crystal, space group, method, remark, ΔH_f [eV atom⁻¹]
In2PAs, "Ama2, #40", DFT-PBEsol, -, -0.19
SrCaSn2O6, "P4/mmm, #123", DFT-PBE, -, -2.12
WGeSi, "I4mm, #107", DFT (LDA), doubtful: it includes the strain energy of another functional's geometry, -0.20
HfTi2O6, "C2, #5", revPBE, -, -3.06